* RuAl (Pm-3m), phosphorus atoms randomly occupying aluminum lattice sites, defect-to-lattice-site ratio 11.8:100, corresponding to 24% of the aluminum positions: DFT-PBEsol minimum P–P nearest-neighbor distance 2.92 Å, minimum interatomic distance r_min for P-Al pairs 2.81 Å, minimum interatomic distance r_min for P-Ru pairs 2.31 Å, minimum Al–Al nearest-neighbor distance 2.79 Å, minimum interatomic distance r_min for Al-Ru pairs 2.45 Å, minimum Ru–Ru nearest-neighbor distance 2.72 Å